## freestanding corundum-type Al2O3 (α phase, R-3c) nanosheet with (0001) faces and a thickness of 7 cation layers, indexed on a 4.8 × 4.8 × 13.0 Å cell, 2×2 cell, bare, doped with 1 Y for Al per 78 Å² cell, dopants in the second cation layer
r²SCAN+rVV10 results
remark: not checked against measurements
⟨ECoN⟩ of Y: 6.0
mean Y bond distance: 2.157 Å
mean net atomic charge of Y from Bader analysis: 2.19 e
change in bond vectors far from the dopant atoms (mean): 0.00 Å